DFT results

| Crystal | System | Functional | Remark | Result |
|---|---|---|---|---|
| gaseous MoSF⁻ | quintet, anion of: fluorosulfidomolybdenum | r2SCAN-D4//ωB97X-D3(BJ) | a ground state's spin is unsure | electronic energy of the triplet relative to the quintet 0.47 eV |
| gaseous ReH4⁻ | quintet, anion of: rhenium tetrahydride | r2SCAN-D4//ωB97X-D3(BJ) | - | electronic energy of the triplet relative to the quintet 0.26 eV; electronic energy of the singlet relative to the quintet 0.17 eV |